Calculations on InGa2BN4 [P3m1] with r2SCAN meta-GGA (remark: doubtful) yield a mean electronic relative permittivity of 6.024. With DFT-LDA, we obtain for Ni₄SiGe₃ [Pmn2₁] (+1.5% uniaxial strain parallel to [001]) a volume of 12.4 Å³ per atom. With DFT (PBE), we obtain for Ag₂I₃ [R3̄c] (at 2 gigapascals) a volume of 31.0 Å³ per atom. With DFT (PBE), we obtain for MnCrAsCl [P3m1] (at 4 gigapascals) a calculated band gap of 0.00 eV. With DFT (PBE), we obtain for Cs₄BaBr₆ [R3̄c] (+2.4% uniaxial strain parallel to [112̄0]) a mean transverse strain of -0.681 %. Calculations on Pt₂Al₃ [P3̄m1] with DFT (PBEsol) yield a volume of 15.9 Å³ per atom. Calculations on NbW3S8 [P-6m2] (-3% biaxial strain in the (0001) plane) with rSCAN yield a calculated band gap of 0.00 eV. Calculations on InAlAsBi [Pmm2] with DFT (PBEsol) (remark: doubtful) yield a shear modulus (Hill average) of 23.02 GPa, a Young's modulus (Hill average) of 59.70 GPa, a Poisson's ratio (Hill average) of 0.297, a longitudinal speed of sound in a polycrystal of 3.667 km/s, a transverse speed of sound in a polycrystal of 1.970 km/s and an elastic Debye temperature of 211.2 K.